interstitial K in amorphous SnO₂ (net charge +1, mean of the cells) was studied in PBEsol on r²SCAN geometries (remark: not checked against measurements; a learned potential made the glass), where its barrier to migrate 10 Å from its lowest site equals 3.50 eV.

Within r²SCAN+rVV10 on r²SCAN geometries, amorphous SiO₂ with one OH group to six Si, containing one interstitial Ir atom (net charge 0, mean of the cells) (remark: not checked against measurements; the glass is a bond-switching model; a lower path may be missing) is found to have a barrier to migrate 10 Å from its lowest site of 2.63 eV.

interstitial Ca in amorphous ZrO₂ (net charge +2, mean of the cells) was studied in HSE06 on r²SCAN geometries (remark: not checked against measurements; a learned potential made the glass; a lower path may be missing), where its barrier to migrate 10 Å from its lowest site equals 4.05 eV.

Within r²SCAN+rVV10 on r²SCAN geometries, an extra La atom in silicon-rich hydrogenated amorphous silicon nitride (SiN:H) with 13% H (charge +1, mean over cells) (remark: not checked against measurements; the glass is a bond-switching model) is found to have a barrier to migrate 10 Å from its lowest site of 3.27 eV.

Within HSE06 on r²SCAN geometries, interstitial Li in amorphous GeS₂ (net charge +1, mean of the cells) (remark: not checked against measurements; a learned potential made the glass; the guest binds to a flaw of the glass in some cells) is found to have a barrier to migrate 10 Å from its lowest site of 0.40 eV.

interstitial Ti in amorphous LaAlO₃ (net charge +1, mean of the cells) was studied in r²SCAN+rVV10 on r²SCAN geometries (remark: not checked against measurements; a learned potential made the glass; charge or spin leaves the guest in some cells; an electronic state is unsure), where its barrier to migrate 10 Å from its lowest site equals 3.00 eV.

Within r²SCAN+rVV10 on r²SCAN geometries, an extra W atom in amorphous Ga2O3 (charge +5, mean over cells) (remark: not checked against measurements; a learned potential made the glass; charge or spin leaves the guest in some cells; a saddle is unconfirmed; a lower path may be missing) is found to have a barrier to migrate 10 Å from its lowest site of 7.45 eV.

Within PBEsol on r²SCAN geometries, an interstitial Sn atom in a-SiC:H with 42% H (net charge 0, mean of the cells) (remark: not checked against measurements; the glass is a bond-switching model; a lower path may be missing) is found to have a barrier to migrate 10 Å from its lowest site of 2.49 eV.

interstitial Mo in amorphous TeO₂ (net charge +3, mean of the cells) was studied in DD-PBE0 on r²SCAN geometries (remark: not checked against measurements; a learned potential made the glass; a lower path may be missing; a saddle is unconfirmed), where its barrier to migrate 10 Å from its lowest site equals 4.25 eV.

interstitial Ag in amorphous Si₄O₅N₂ (net charge +1, mean of the cells) was studied in r²SCAN+rVV10 on r²SCAN geometries (remark: not checked against measurements; a learned potential made the glass), where its barrier to migrate 10 Å from its lowest site equals 0.98 eV.

interstitial Co in amorphous Al₃O₃N (net charge +1, mean of the cells) was studied in DFT-r2SCAN (remark: not checked against measurements; a learned potential made the glass; a lower path may be missing), where its barrier to migrate 10 Å from its lowest site equals 2.28 eV.